First-principles data

According to r²SCAN, substitutional As on the Al site at the As-core 30° Shockley partial in cubic aluminium arsenide [#216] (Burgers vector 1/6⟨112⟩, line along ⟨110⟩, glide plane (111), core structure: glide set, with its core atoms paired along the line, one defect per 16.1 Å of line) has a d_NN(As), bulk, q = +1 of 2.55 angstrom, a Löwdin atomic charge on As in the bulk (q = +1) of 0.25 e and a Hirshfeld moment on the As atom in the bulk crystal (q = +1) of 0.07 μB. According to r²SCAN, As_P at the P core of the 90° Shockley partial dislocation in cubic indium monophosphide [#216] (Burgers vector 1/6⟨112⟩, line along ⟨110⟩, glide plane (111), core structure: glide set, with the double-period reconstruction, one defect per 16.7 Å of line) has a d_NN(As) at the dislocation core, q = 0 of 2.65 angstrom, a Löwdin atomic charge of As at the dislocation core (defect charge state 0) of -0.27 e, a distance of the lowest-energy site from the dislocation core centre, charge state 0 of 3.4 angstrom and a Voronoi excess volume, before segregation, of its most favourable core site at charge 0 of 5.4 %. According to r²SCAN, arsenic on the titanium sublattice at the γ_us configuration for (10-10) slip by 1/3[-12-10] in hexagonal titanium [#194] (remark: this method probably overstates the magnetism) has a d_NN(As), site closest to fault plane of 2.693 angstrom and a d_NN(As) far from the fault of 2.814 angstrom.